DFT results

1. vapor-phase ligand metathesis of WBr5 with GeH4 giving WHBr4 and GeH3Br: ωB97X-D3(BJ) length of the newly formed W–H bond in the first product 1.67 angstrom, Mayer bond order between the newly bonded W and H atoms in the first product 0.91, first product's Hirshfeld charge on tungsten 0.38 e, new Ge–Br bond length in the second product 2.30 angstrom, second-product Mayer bond order for the newly created Ge–Br bond 1.01, net charge on Ge in the second product from Hirshfeld population analysis 0.30 e